DFT results

## an extra La atom in fluorosilicate glass (SiOF) with 7% F, Fermi level at mid-gap
r²SCAN+rVV10 on r²SCAN geometries results
remark: not checked against measurements; the glass is a bond-switching model
thermodynamically stable charge state: 1 e

## Si (Fd-3m), Rh on Si's site at the 30° Shockley partial, Burgers vector 1/6⟨112⟩, line along ⟨110⟩, glide plane (111), core structure: glide set, with its core atoms paired along the line, one defect per 15.4 Å of line
HSE06 on r²SCAN geometries results
remark: not checked against measurements
ground-state charge of the core-segregated defect with EF at the middle of the band gap: -1 e
most stable charge state in the bulk with the Fermi level at mid-gap: 1 e
charge transition level ε(0/-1) at the dislocation core, relative to the bulk VBM: 0.41 eV
Fermi level above the bulk VBM at which the defect in the bulk changes between charge states +1 and 0: 0.59 eV
Fermi level above the bulk VBM at which the defect in the bulk changes between charge states 0 and -1: 0.88 eV

## GaN (P63mc), N vacancy at the threading screw (c-type) dislocation, Burgers vector [0001], line along [0001], lowest core structure found, one defect per 10.4 Å of line
HSE06 on r²SCAN geometries results
remark: not checked against measurements
ground-state charge of the core-segregated defect with EF at the middle of the band gap: 1 e
most stable charge state in the bulk with the Fermi level at mid-gap: 1 e
charge transition level ε(+1/0) at the dislocation core, relative to the bulk VBM: 2.12 eV
charge transition level ε(0/-1) at the dislocation core, relative to the bulk VBM: 2.24 eV
Fermi level above the bulk VBM at which the defect in the bulk changes between charge states +3 and +1: 0.42 eV
Fermi level above the bulk VBM at which the defect in the bulk changes between charge states +1 and 0: 3.10 eV

## Mo atom dissolved interstitially in amorphous GeO2, EF = E_CBM − Eg/2
DD-PBE0 on r²SCAN geometries results
remark: not checked against measurements; a learned potential made the glass; a higher charge may be more stable; this method may prefer other sites
thermodynamically stable charge state: 2 e

## interstitial Al atom in amorphous hydrogenated silicon carbonitride, a-SiCN:H, containing 39 at.% H, EF = E_CBM − Eg/2
r²SCAN+rVV10 on r²SCAN geometries results
remark: not checked against measurements; the glass is a bond-switching model
thermodynamically stable charge state: 1 e

## Na interstitial in carbon-doped oxide (SiCOH) with CH3:Si = 2:3, EF = E_CBM − Eg/2
PBEsol on r²SCAN geometries results
remark: not checked against measurements; the glass is a bond-switching model
thermodynamically stable charge state: 1 e

## GaAs (F-43m, cubic), hydrogen interstitial at the Ga-core 30-degree Shockley partial, Burgers vector 1/6⟨112⟩, line along ⟨110⟩, glide plane (111), core structure: glide set, with its core atoms paired along the line, one defect per 16.0 Å of line
HSE06 on r²SCAN geometries results
remark: not checked against measurements
ground-state charge of the core-segregated defect with EF at the middle of the band gap: 1 e
most stable charge state in the bulk with the Fermi level at mid-gap: 1 e
Fermi level above the bulk VBM at which the defect in the bulk changes between charge states +1 and -1: 0.91 eV

## an extra Mg atom in phosphosilicate glass with one P to eight Si, Fermi level at mid-gap
DD-PBE0 on r²SCAN geometries results
remark: not checked against measurements; the glass is a bond-switching model; no lower charge was tried
thermodynamically stable charge state: 2 e

## an extra Zn atom in amorphous ZrO2, Fermi level at mid-gap
DD-PBE0 on r²SCAN geometries results
remark: not checked against measurements; a learned potential made the glass
thermodynamically stable charge state: 2 e

## interstitial Mo atom in amorphous SiOC with 9% C and no H, EF = E_CBM − Eg/2
DD-PBE0 on r²SCAN geometries results
remark: not checked against measurements; the glass is a bond-switching model; no lower charge was tried
thermodynamically stable charge state: 0.00 e

## Cs atom dissolved interstitially in amorphous SiO2, EF = E_CBM − Eg/2
DD-PBE0 on r²SCAN geometries results
remark: not checked against measurements; a learned potential made the glass
thermodynamically stable charge state: 1 e

## one Co interstitial in porous carbon-doped oxide (SiCOH) with a methyl-to-Si ratio of 2/3, EF = E_CBM − Eg/2
HSE06 on r²SCAN geometries results
remark: not checked against measurements; the glass is a bond-switching model; a higher charge may be more stable
thermodynamically stable charge state: 1 e

## interstitial Pb atom in amorphous hydrogenated silicon carbonitride, a-SiCN:H, containing 39 at.% H, EF = E_CBM − Eg/2
r²SCAN+rVV10 on r²SCAN geometries results
remark: not checked against measurements; the glass is a bond-switching model; no lower charge was tried
thermodynamically stable charge state: 0.00 e

## one K interstitial in porous carbon-doped oxide (SiCOH) with a methyl-to-Si ratio of 2/3, EF = E_CBM − Eg/2
DD-PBE0 on r²SCAN geometries results
remark: not checked against measurements; the glass is a bond-switching model
thermodynamically stable charge state: 1 e

## an extra Mo atom in amorphous Zn2SiO4, Fermi level at mid-gap
PBEsol on r²SCAN geometries results
remark: not checked against measurements; a learned potential made the glass; a higher charge may be more stable
thermodynamically stable charge state: 3 e

## interstitial Al in a-SiN:H with 20 at.% H, EF = E_CBM − Eg/2
DD-PBE0 on r²SCAN geometries results
remark: not checked against measurements; the glass is a bond-switching model; the guest binds to a flaw of the glass in some cells
thermodynamically stable charge state: 1 e

## interstitial Ga atom in amorphous SiOC with 9% C and no H, EF = E_CBM − Eg/2
DD-PBE0 on r²SCAN geometries results
remark: not checked against measurements; the glass is a bond-switching model
thermodynamically stable charge state: 1 e

## interstitial Ga in a-Si:H with 10 at.% H, EF = E_CBM − Eg/2
r²SCAN+rVV10 on r²SCAN geometries results
remark: not checked against measurements; a learned potential made the glass; the cell was lower at charge 0, which isn't counted
thermodynamically stable charge state: 1 e

## Li atom dissolved interstitially in amorphous WO3, EF = E_CBM − Eg/2
HSE06 on r²SCAN geometries results
remark: not checked against measurements; a learned potential made the glass
thermodynamically stable charge state: 1 e

## Mg atom dissolved interstitially in amorphous Ta2O5, EF = E_CBM − Eg/2
PBEsol on r²SCAN geometries results
remark: not checked against measurements; a learned potential made the glass
thermodynamically stable charge state: 2 e

## Al atom dissolved interstitially in amorphous LaAlO3, EF = E_CBM − Eg/2
PBEsol on r²SCAN geometries results
remark: not checked against measurements; a learned potential made the glass
thermodynamically stable charge state: 3 e

## Li atom dissolved interstitially in amorphous ZrO2, EF = E_CBM − Eg/2
PBEsol on r²SCAN geometries results
remark: not checked against measurements; a learned potential made the glass
thermodynamically stable charge state: 1 e

## Na atom dissolved interstitially in amorphous Zr2Al2O7, EF = E_CBM − Eg/2
DFT-r2SCAN results
remark: not checked against measurements; a learned potential made the glass
thermodynamically stable charge state: 1 e

## Ge atom dissolved interstitially in amorphous SiO2, EF = E_CBM − Eg/2
DFT-r2SCAN results
remark: not checked against measurements; a learned potential made the glass; no lower charge was tried
thermodynamically stable charge state: 0.00 e